an eight-band model gives KNa2Bi (Fm-3m) (inversion: 0.34, field: 1.5) a calculated junction material band-gap energy of 0.34 eV.